Simulation summary

Ti3N2S in P4/nmm by r2SCAN => density 4.80 g/cm³, cohesive energy 6.16 eV/atom, states at Fermi level 0.413 per eV per atom
La on H on 2-plane AlP on GaP(110) by PBEsol => log10 of the density of mid-gap states 13.72 per eV and cm², work of separation 2.17 J/m²
1.12 µm, 1×10¹⁵ cm⁻³ doped Al2Ga2As3Sb layer by golden-rule ionisation rates on PBE orbitals with energies matched to HSE06 => electrons' ionisation threshold 2.95 eV
GaIrLu in Pnma, No. 62 by r2SCAN => formation energy -0.96 eV/atom
gunningite (ZnSO4·H2O) by r2SCAN+rVV10 => net magnetic moment 0.00 μB/atom
MgYGeI in P3m1, No. 156 by r2SCAN => formation energy -0.79 eV/atom
Ni4Co2Ge3 in P6_3/mcm, No. 193 by r2SCAN => volume 11.6 Å³/atom
Er2NiSn6 in Cmmm by r2SCAN => formation energy -0.37 eV/atom
titanite-type CaSi2O5 in C2/c, No. 15 by r2SCAN => net magnetic moment 0.00 μB/atom
Al2CuNi in P-3m1, No. 164 by r2SCAN => density 5.59 g/cm³, energy above competing phases 53 meV/atom, cohesive energy 4.37 eV/atom, states at Fermi level 0.27 per eV per atom
H in W with 8 ppm vacancies at 475 °C by LDA => migration barrier 0.152 eV, trap's binding energy 1.24 eV, log10 of the apparent D in m²/s -11.81, log10 of the apparent Sieverts' constant in mol/(m³ Pa^½) -1.22
VS in Pmmn, No. 59 by r2SCAN+rVV10 => formation energy -1.23 eV/atom; vs observed: VS (phase not stated): formation enthalpy = -45 kcal/mol (298 K)